crystal; symmetry; theory; remark; enthalpy of mixing ΔH_mix from the Cmcm end members Ta₃N₅ and V₃N₅ [meV atom⁻¹]
Ta₃V₃N₁₀; Amm2; rMS-RPBEl; doubtful: it includes the strain energy of another functional's geometry; 30.71